First-principles data

Experimentally, BaF2 (Fm-3m) has a bulk modulus of 58.12 GPa (fluorite, 298 K, adiabatic, pulse superposition). HSE predicts that cubic BaF2 (Fm-3m) has a bulk modulus B of 58 GPa.
GGA-PBEsol gives hafnium zirconium niobium nitride (Hf2ZrNbN4) (R-3m, rhombohedral) a bulk modulus B of 288 GPa.
r²SCAN+D3(BJ) gives Ga4TeSe2S (Pm, monoclinic) a bulk modulus B of 27 GPa.
PET-OMat-S (machine-learned potential) predicts that hafnium zirconium titanium nitride (HfZr2TiN4) (P4mm, tetragonal) has a bulk modulus B of 244 GPa.
PET-OMAD-S+D3(BJ) (machine-learned potential) predicts that SiBiTe3 (R-3, rhombohedral) has a bulk modulus B of 35 GPa.
PET-OMat-S (machine-learned potential) predicts that HfPtSi2 (Pmn21) has a bulk modulus B of 158 GPa.
PET-MAD-S 1.6 (machine-learned potential) gives Cu4P4As7N (P1) a bulk modulus B of 80 GPa.
GGA-PBEsol predicts that Mg2Ru2Sn (P4/mbm) has a bulk modulus B of 106 GPa.
GGA-PBEsol gives hafnium tantalum silicide (Hf2Ta3Si4) (P21/c, monoclinic) a bulk modulus B of 195 GPa.
PET-MAD-S 1.6 (machine-learned potential) predicts that Zn3Se2Te (F222, orthorhombic) has a bulk modulus B of 55 GPa.
PET-MAD-S 1.6 (machine-learned potential) gives BaMoW2Se3 (P21/m) a bulk modulus B of 53 GPa.
GGA-PBEsol gives tantalum molybdenum oxide (TaMoO4) (Cmmm, orthorhombic) a bulk modulus B of 269 GPa.
MACE-MPA-0 (machine-learned potential) predicts that Zn2Sr4SbP3 (Cm, monoclinic) has a bulk modulus B of 43 GPa.
SevenNet-0 (machine-learned potential) predicts that manganese iron boride (MnFeB8) (P2/m, monoclinic) has a bulk modulus B of 239 GPa.
PET-OMat-S (machine-learned potential) predicts that GaAl2Cu2NiZrSc2 (Amm2, orthorhombic) (remark: doubtful: it relaxed to a cell whose proportions differ from the given one's by over 8%) has a bulk modulus B of 105 GPa.
SevenNet-0 (machine-learned potential) predicts that calcium palladium oxide (CaPdO3) (P6322, hexagonal) has a bulk modulus B of 92 GPa.
PET-OMat-S (machine-learned potential) gives Ni2Pd2Pt4Fe11Mn (I4mm, tetragonal) a bulk modulus B of 154 GPa.
GGA-PBEsol gives intermetallic Ba5Ga (P4/mmm, tetragonal) a bulk modulus B of 11 GPa.
SevenNet-0 (machine-learned potential) predicts that intermetallic Pt4Cu3Sn (I4/mmm, tetragonal) has a bulk modulus B of 193 GPa.
MACE-MPA-0+D3(BJ) (machine-learned potential) gives strontium zinc oxide (SrZnO2) (P3121, trigonal) a bulk modulus B of 94 GPa.
PET-OMAD-S (machine-learned potential) gives intermetallic Ca2Pd2In (C2/c, monoclinic) a bulk modulus B of 63 GPa.
r²SCAN predicts that intermetallic RuAgCu2 (P3m1, trigonal) (remark: doubtful) has a bulk modulus B of 163 GPa.
GGA-PBEsol gives TiPd2Zn3 (P4mm) a bulk modulus B of 142 GPa.
PET-OMAD-S (machine-learned potential) gives Ti3V2C5 (C2/m) a bulk modulus B of 243 GPa.